DFT results

rhombohedral CoPtOSe (R3m, no. 160)
functional: vdW-DF-C09
formation energy: -0.33 eV per atom

LaBiGa2O6 (P4/mmm)
functional: PBE
formation energy: -1.97 eV per atom